First-principles data

Formula  Case  Theory  Remark  Cobalt 2p3/2 core-electron binding energy shift (ΔCEBE) from the same level in the substrate [eV]
clean Co(0001)  surface Co atom (bonded to 9 Co, and to Ti of the adsorbate; 0.2 Å below the adsorbate-free surface's top heavy atom) beside intact adsorbed TiCl4, areal coverage of 1.19 per square nanometer  PBEsol ΔSCF on r²SCAN+rVV10 geometries  its lab check passed, but had no case like this; about the mean of a spin-split line  0.14